Computed values

| Formula | Space group | Case | Functional | Remark | Result | measured |
|---|---|---|---|---|---|---|
| BiInLa | I4_1md | - | DFT (PBE) | - | volume 33 Å³/atom | - |
| Hg7S6Se | Imm2 | - | LAK | doubtful: it includes the strain energy of another functional's geometry | formation energy -0.1 eV/atom | - |
| Ta3HfC4 | Pmmm | - | PET-OMat-S (machine-learned potential) | - | volume 12 Å³/atom | - |
| AlScLa2O6 | P4/mmm | pressure: 1.5 GPa | optB86b-vdW | - | electron effective mass 0.63 m_e | - |
| Ti3PtSi4 | P21/m | +2.4% uniaxial strain along [100] | PET-MAD-S 1.6 (machine-learned potential) | - | volume 15 Å³/atom | - |
| TaLu2Ba | P-6m2 | - | DFT (PBEsol) | - | density of states within about 0.2 eV of the Fermi level 1.270 states/eV per atom; mean Fermi velocity 2.681 10⁵ m/s | - |
| TiZrSn2O6 | P4mm | - | revTPSS | - | hole mass (harmonic mean over directions) 0.456 m_e | - |
| Cu2CoSiS4 | I-42m | - | PET-OMat-S (machine-learned potential) | not the ground state | formation energy -0.4 eV/atom | - |
| SnIn3Au2 | R3m | +0.5% axial strain in the [1-100] direction | DFT (PBEsol) | - | lattice constant a 4.655 Å; lattice constant c 22.80 Å; density 10.01 g/cm³; mean distance to the nearest neighbour 2.831 Å; shortest distance from In to its first shell of neighbours 2.816 Å; longest distance from In to its first shell of neighbours 2.885 Å | - |
| Pd | Fm-3m | - | PBE+SOC | - | density of states within about 0.2 eV of the Fermi level 2.054 states/eV per atom; mean Fermi velocity 2.887 10⁵ m/s | - |
| R8 Si | R-3 | - | DFT (PBE) | doubtful | shear modulus (Hill average) 61.04 GPa; Young's modulus (Hill average) 146.2 GPa; Poisson's ratio (Hill average) 0.197; Vickers hardness (empirical estimate) 9.216 GPa; longitudinal speed of sound in a polycrystal 7.949 km/s; transverse speed of sound in a polycrystal 4.881 km/s | Si (Fd-3m): shear modulus = 64.1 GPa, longitudinal speed of sound = 8429 m/s, transverse speed of sound = 5.4 km/s; Si (cubic, Fd-3m): Poisson's ratio = 0.28, Knoop hardness = 1150 kgf/mm², or 11.28 GPa (298 K); Si (phase not stated): Young's modulus = 160 GPa (polycrystal, microscale structure) |
| AlGaIn2P4 | I-4 | (100) biaxial strain, ε = +2% | AM05 | - | electron effective mass 0.11 m_e | - |
| Ga3Al2InN6 | P31m | - | LAK | - | formation energy -0.9 eV/atom | - |
| NbWCN | P3m1 | +2.4% biaxial strain in the (0001) plane | DFT (PBE) | - | strain normal to the (0001) plane -1.006 % | - |
| ZnMg3O4 | Cmmm | (001) biaxial strain, ε = +2.4% | DFT (PBE) | without LO-TO splitting | highest zone-center phonon 517 cm-1 | - |
| SnTiS4 | C2/m | cell parameters taken from HfSnS4 | DFT (PBE) | - | density of states within about 0.2 eV of the Fermi level 0.173 states/eV per atom | - |